DFT results

LAK ΔSCF on r2SCAN geometries run on m-HfO2(010) with TiN(001) top and bottom electrodes and 3.7 additional O atoms per nm², Hf atom (bonded to 5 O at 1.99 to 2.19 Å and 1 F at 2.02 Å; bonded to the added F; 3.6 Å into the monoclinic HfO2(010) from the electrode's outer plane) at interstitial F (2.6 Å into the monoclinic HfO2(010) from the electrode's outer plane) in a stack (remark: atoms' shifts narrowly missed their lab check; one small model of the interface; includes a wider rearrangement of the stack; the oxide's binding energies are probably too high) finished: difference of the Hf 4f binding energy from that of gaseous HfF4 (the solid's counted from the Fermi level, and the gas's from the vacuum level) = -8.63 eV